{"compound": "AuZn₈", "space_group": "No. 139", "method": "r²SCAN", "atomic volume [A^3/atom]": 14.5}
{"compound": "Rb₂SrCd₂O₄", "space_group": "No. 12", "method": "r²SCAN", "atomic volume [A^3/atom]": 19.9}
{"compound": "CaBi₂O₄", "space_group": "No. 74", "method": "r²SCAN", "atomic volume [A^3/atom]": 17.0}
{"compound": "CuHf₂F₁₁", "space_group": "No. 15", "method": "r²SCAN", "atomic volume [A^3/atom]": 13.0}